Simulation summary

Ga5P2As3 (space group R3m), (11-20) surface, 7.9 Å film by GGA-PBEsol → electron affinity (EA) 4.13 eV
SrAlGe, (112̄0) thin film, thickness ≈ 11 Å, indices referred to the ordered cell, Cu substituted for the outermost Al by GGA-PBEsol → vacuum work function 3.42 eV
gray antimony (Sb) by PBEsol+SOC (remark: doubtful) → mean density of states in a window of roughly ±0.2 eV centred on E_F 0.083 states/eV per atom
TaNb3Mo2 (space group P-3m1), (11-20) surface, 9.1 Å film by DFT-LDA (remark: doubtful) → mean density of states in a window of roughly ±0.2 eV centred on E_F 0.988 states/eV per atom